PET-OMAD-S (machine-learned potential) predicts that WN [P63/mmc] has a ΘD (elastic) of 561.1 K.
SevenNet-0 (machine-learned potential) predicts that HfGe3O8 [Pmmm] has an enthalpy of formation of -2.08 eV atom⁻¹.
PBE+U predicts that V4Mn3SrO12 [C2/m] has a magnetization M of 0.25 μB/atom.
hybrid DFT (HSE06) predicts that a freestanding sheet of ordered Zn0.5Cd0.5PS3 has a theoretical minimum direct band gap of 3.587 eV.
GFN1-xTB (tight binding) gives TiO2(B) (at 4 GPa) a softest optical mode frequency at q = 0 (negative if unstable) of 112.3 1/cm.
PBE+D3 gives AsTe [Fm-3m] (+2.4% axial strain in the [111] direction) (remark: without LO-TO splitting) a highest optical phonon frequency at Γ of 141 1/cm.
DFT (PBEsol) gives SiSn [P3m1] a density of states N(E) averaged over approximately EF ± 0.4 eV of 0.166 states/eV per atom.
DFT (PBE) predicts that HgCd2S3 [P3m1] has a softest optical mode frequency at q = 0 (negative if unstable) of 27.49 1/cm.
DFT (r2SCAN) gives ordered CuMnAs0.5Sb0.5 [P4mm] a density of states N(E) averaged over approximately EF ± 0.2 eV of 0.287 states/eV per atom, a DOS spin polarization near EF of -0.67 % and a maximum local spin moment of 3.811 Bohr magnetons.
DFT (r2SCAN) gives ordered Hf0.75Ti0.25O2 [P2/m] an average distance from the Ti site to its 6 nearest neighbors of 1.994 Å.
DFT (PBE) gives Cr4Hf9P [P63/mmc] a mean atomic volume of 18.5 Å^3/atom.
GFN1-xTB (tight binding) predicts that Ga3AlP4 [Cm] has a mean atomic volume of 22.2 Å^3/atom.
DFT (PBEsol) predicts that SiTi [Fm-3m] (-0.5% biaxial strain in the (001) plane) has a softest optical mode frequency at q = 0 (negative if unstable) of 405.7 1/cm.
MACE-MPA-0 (machine-learned potential) gives TaSiAs [P4/nmm] an enthalpy of formation of -0.52 eV atom⁻¹.
DFT-LDA predicts that monoclinic InSe [C2/m] has a Voigt–Reuss–Hill shear modulus of 18.27 GPa and a polycrystalline Young's modulus (Hill) of 46.48 GPa.
RPBE gives gamma-Ge3N4 a theoretical bandgap of 2.37 eV.
SevenNet-0 (machine-learned potential) predicts that HfCa4O6 [R-3c] has a mean atomic volume of 14.0 Å^3/atom.
DFT (r2SCAN) gives ordered PbHg2S1.5Te1.5 [P3m1] (remark: doubtful: it includes the strain energy of another functional's geometry) an enthalpy of formation of -0.24 eV atom⁻¹.
PBE+D3(BJ) predicts that ordered InSe0.5S0.5 [P-6m2] (+2% (0001) biaxial strain) has a softest optical mode frequency at q = 0 (negative if unstable) of 20.47 1/cm.
DFT (PBE) predicts that a sheet of Sn3PbS2Se2 (+1.5% biaxial strain in its plane) (remark: doubtful) has an EA of 3.09 eV.
MACE-MPA-0 (machine-learned potential) gives AuSbSe2 [R3m] (remark: without LO-TO splitting) a highest optical phonon frequency at Γ of 179 1/cm.
DFT (PBEsol) predicts that Co2TiAl4 [Cm] has a mean atomic volume of 13.3 Å^3/atom.
DFT (r2SCAN) predicts that WNi3O6 [R3] has a maximum local spin moment of 1.660 Bohr magnetons.
WC gives VMoN2 [P-3m1] (-1.5% biaxial strain in the (0001) plane) a mean atomic volume of 9.0 Å^3/atom.